Calculated properties

compound & case & method & remark & C_Q (e²qQ/h) of ⁶⁷Zn [MHz] \\
\hline
amorphous InGaZnO4 & Zn atom (bonded to 4 O; 3.84 Å from the defect) at an O vacancy (charge 0; the missing O was bonded to 1 Ga and 2 Zn; nearest metals Zn at 1.6 Å, Ga at 1.7 Å, Zn at 1.8 Å, Zn at 2.7 Å and Zn at 3.3 Å) & LAK on r2SCAN geometries & such values missed their lab check; a learned potential made the glass & 24.1 \\